Simulation summary

Q³ α-cristobalite SiO$_2$(101) surface (4.9 SiOH nm⁻²), band of the O-H stretch of weakly hydrogen-bonded OH bonded to Si (the lower in wavenumber of 2 such; 2 modes per cell) at the reacting site before the step O-SiMe3* + Si2Cl6 → O-Si(SiCl3)Cl2* + SiMe3Cl (earlier: SiMe3(NMe2) binds at O-H and loses NMe2 as HNMe2; SiCl3 = trichlorosilyl), supercell cross-section 1.6 nm² by DFT-PBEsol (remark: such values missed their lab check in r2SCAN+rVV10) → harmonic wavenumber (intensity-weighted mean) 3491 cm-1